Within HSE06, Th2SrBaN4 (space group P-6m2) is found to have a computed band gap of 1.49 eV.